Simulation summary

formula & case & method & remark & surface energy [J/m²] \\
\hline
(100) surface of rock salt (Fm-3m) GaN & with water at a chemical potential of -1.5 eV from a free molecule's energy at 0 K, lowest termination found & r²SCAN+rVV10 & this method missed its lab check & 0.17 \\